Calculated properties

Compound, Space group, Theory, Result
Ca4PSe2Cl, I4/mmm, r²SCAN, volume 25.7 Å³ per atom
MgSiCl6, R-3, r²SCAN, mean electron mass 0.78 electron masses
Ag15Pt, P-6m2, GFN1-xTB (tight binding), shear modulus (Hill average) 24.87 GPa; Young's modulus (Hill average) 69.74 GPa; elastic constant C11 153.8 GPa; elastic constant C12 109.2 GPa; elastic constant C13 93.49 GPa; elastic constant C33 166.3 GPa
NbPb2N3, C2/c, PET-MAD-S 1.6 (machine-learned potential), lowest optical phonon at the zone centre (negative if imaginary) 33.37 cm⁻¹